## first intermediate in the aqueous oxidation of the Ge-Si bond of Ge(OSiH3)3-SiH3 (a cluster model of SiGe under its native oxide) by HO2⁻, 3 further explicit waters, etchant at 1 mol/L, multistep oxidation; at this point: adduct
ωB97M-V/SMD//B3LYP-D4 results
Ge–Si(leaving group) Wiberg bond index: 0.90
IAO partial charge of the central Ge: 1.27 e
IAO charge q(Si) of the leaving atom: 0.42 e

## fourth transition state in the aqueous oxidation of the Ge-Si bond of Ge(SiH3)(OH)2-SiH3 (a cluster model of SiGe) by HO2⁻, 3 further explicit waters, etchant at 1 mol/L, multistep oxidation; at this point: Ge-O forms and O-O breaks
ωB97M-V/SMD//B3LYP-D4 results
Ge–Si(leaving group) Wiberg bond index: 0.24
IAO partial charge of the central Ge: 0.55 e
IAO charge q(Si) of the leaving atom: 0.91 e
Wiberg index for the partially formed Ge-O bond: 0.15

## the transition state in the aqueous cleavage of the Ge-Si bond of GeH2(OH)-SiH3 (a cluster model of SiGe) by HF, 3 further explicit waters, etchant at 1 mol/L, direct path with no adduct; at this point: Ge-F forms, Ge-Si breaks and 4 H transfers
ωB97M-V/SMD//B3LYP-D4 results
Ge–Si(leaving group) Wiberg bond index: 0.06
IAO partial charge of the central Ge: 1.23 e
IAO charge q(Si) of the leaving atom: -0.21 e
Wiberg index for the partially formed Ge-F bond: 0.59

## transition state in the aqueous cleavage of the Ge-Si bond of Ge(SiH3)2F-SiH3 (a cluster model of SiGe) by HF2⁻, 3 further explicit waters, etchant at 1 mol/L, direct path with no adduct; at this point: Ge-F forms, Si-F forms, Ge-Si breaks and H transfer
ωB97M-V/SMD//B3LYP-D4 results
Ge–Si(leaving group) Wiberg bond index: 0.21
IAO partial charge of the central Ge: 0.82 e
IAO charge q(Si) of the leaving atom: -0.02 e
Wiberg index for the partially formed Ge-F bond: 0.46

## second intermediate in the aqueous oxidation of the Ge-Si bond of Ge(SiH3)(OH)2-SiH3 (a cluster model of SiGe) by H2O2 with HF, 3 further explicit waters, etchant at 1 mol/L, its parts already together, multistep oxidation; at this point: with the bond whole
ωB97M-V/SMD//B3LYP-D4 results
Ge–Si(leaving group) Wiberg bond index: 0.88
IAO partial charge of the central Ge: 0.77 e
IAO charge q(Si) of the leaving atom: 0.66 e

## first transition state in the aqueous oxidation of the Ge-Si bond of Ge(SiH3)(OH)2-SiH3 (a cluster model of SiGe) by H2O2 with HF, 3 further explicit waters, etchant at 1 mol/L, its parts already together, multistep oxidation; at this point: Ge-F forms and 2 H transfers
ωB97M-V/SMD//B3LYP-D4 results
Ge–Si(leaving group) Wiberg bond index: 0.94
IAO partial charge of the central Ge: 0.85 e
IAO charge q(Si) of the leaving atom: 0.42 e
Wiberg index for the partially formed Ge-F bond: 0.17

## first transition state in the aqueous oxidation of the Ge-Si bond of GeH-Si at a corner of a ten-atom cage cut from silicon and capped with H, as on a (111) face, with Si elsewhere (a cluster model of SiGe) by H2O2, 3 further explicit waters, etchant at 1 mol/L, multistep oxidation; at this point: Si-O forms and 2 H transfers
ωB97M-V/SMD//B3LYP-D4 results
Ge–Si(leaving group) Wiberg bond index: 0.70
IAO partial charge of the central Ge: -0.24 e
IAO charge q(Si) of the leaving atom: 0.55 e

## second transition structure along the aqueous reaction pathway for water-induced Ge–Si scission in SiGe modeled as a GeF$_3$-SiH$_3$ cluster, 3 further explicit waters, in pure water, associative path; at this point: Ge-Si breaks and 2 H transfers
ωB97M-V/SMD//B3LYP-D4 results
Ge–Si(leaving group) Wiberg bond index: 0.40
IAO partial charge of the central Ge: 1.65 e
IAO charge q(Si) of the leaving atom: 0.55 e

## first transition state in the aqueous oxidation of the Ge-Si bond of GeH(OH)2-SiH3 (a cluster model of SiGe) by H2O2, 3 further explicit waters, etchant at 1 mol/L, multistep oxidation; at this point: Si-O forms and 2 H transfers
ωB97M-V/SMD//B3LYP-D4 results
Ge–Si(leaving group) Wiberg bond index: 0.89
IAO partial charge of the central Ge: 0.92 e
IAO charge q(Si) of the leaving atom: 0.58 e

## TS1 for Ge-Si cleavage of Ge(SiH$_3$)(OH)$_2$-SiH$_3$ (SiGe cluster model) by aqueous F⁻, no further explicit waters, etchant at 1 mol/L, associative path; at this point: Ge-F forms
ωB97M-V/SMD//B3LYP-D4 results
Ge–Si(leaving group) Wiberg bond index: 0.93
IAO partial charge of the central Ge: 0.88 e
IAO charge q(Si) of the leaving atom: 0.40 e
Wiberg index for the partially formed Ge-F bond: 0.05

## first intermediate in the aqueous oxidation of the Ge-Si bond of Ge(OSiH3)3-SiH3 (a cluster model of SiGe under its native oxide) by peracetic acid, 3 further explicit waters, etchant at 1 mol/L, multistep oxidation; at this point: with the bond whole
ωB97M-V/SMD//B3LYP-D4 results
Ge–Si(leaving group) Wiberg bond index: 0.42
IAO partial charge of the central Ge: 1.00 e
IAO charge q(Si) of the leaving atom: 0.82 e

## first transition state for cleavage of the Ge–Si bond in the SiGe cluster model Ge(SiH$_3$)$_3$-SiH$_3$ by OH⁻ in aqueous solution, 3 further explicit waters, etchant at 1 mol/L, direct path with no adduct; at this point: Ge-O forms and Ge-Si breaks
ωB97M-V/SMD//B3LYP-D4 results
Ge–Si(leaving group) Wiberg bond index: 0.78
IAO partial charge of the central Ge: -0.03 e
IAO charge q(Si) of the leaving atom: 0.18 e
Wiberg index for the partially formed Ge-O bond: 0.22

## transition state 2 for aqueous-phase rupture of the Ge–Si bond by F⁻ in a Ge(SiH$_3$)F$_2$-SiH$_3$ cluster representing SiGe, 3 further explicit waters, etchant at 1 mol/L, associative path; at this point: Ge-O forms
ωB97M-V/SMD//B3LYP-D4 results
Ge–Si(leaving group) Wiberg bond index: 0.89
IAO partial charge of the central Ge: 1.06 e
IAO charge q(Si) of the leaving atom: 0.37 e
Wiberg index for the partially formed Ge-O bond: 0.11

## intermediate in the aqueous cleavage of the Ge-Si bond of GeHF2-SiH3 (a cluster model of SiGe) by water, 3 further explicit waters, in pure water, associative path; at this point: adduct
ωB97M-V/SMD//B3LYP-D4 results
Ge–Si(leaving group) Wiberg bond index: 0.94
IAO partial charge of the central Ge: 1.09 e
IAO charge q(Si) of the leaving atom: 0.40 e
WBI(Ge–O, new bond): 0.65

## the first intermediate in the aqueous cleavage of the Ge-Si bond of GeH(GeH3)2-SiH3 (a cluster model of SiGe) by F⁻, 3 further explicit waters, etchant at 1 mol/L, direct path with no adduct; at this point: with the bond broken and a new group on the center
ωB97M-V/SMD//B3LYP-D4 results
Ge–Si(leaving group) Wiberg bond index: 0.06
IAO partial charge of the central Ge: 0.56 e
IAO charge q(Si) of the leaving atom: -0.24 e
WBI(Ge–F, new bond): 0.50

## intermediate in the aqueous oxidation of the Ge-Si bond of GeH2(SiH3)-SiH3 (a cluster model of SiGe) by HO2⁻, 6 further explicit waters, etchant at 1 mol/L, multistep oxidation; at this point: with the bond whole
ωB97M-V/SMD//B3LYP-D4 results
Ge–Si(leaving group) Wiberg bond index: 0.72
IAO partial charge of the central Ge: -0.12 e
IAO charge q(Si) of the leaving atom: 0.69 e

## second transition state in the aqueous cleavage of the Ge-Si bond of Ge(SiH3)(OH)2-SiH3 (a cluster model of SiGe) by F⁻ with NH4⁺, 3 further explicit waters, etchant at 1 mol/L, its parts already together, associative path; at this point: Ge-Si breaks
ωB97M-V/SMD//B3LYP-D4 results
Ge–Si(leaving group) Wiberg bond index: 0.11
IAO partial charge of the central Ge: 1.32 e
IAO charge q(Si) of the leaving atom: -0.28 e

## the intermediate in the aqueous cleavage of the Ge-Si bond of Ge(SiH3)3-SiH3 (a cluster model of SiGe) by OH⁻, 3 further explicit waters, etchant at 1 mol/L, direct path with no adduct; at this point: with the bond broken and a new group on the center
ωB97M-V/SMD//B3LYP-D4 results
Ge–Si(leaving group) Wiberg bond index: 0.03
IAO partial charge of the central Ge: 0.28 e
IAO charge q(Si) of the leaving atom: -0.27 e
WBI(Ge–O, new bond): 0.71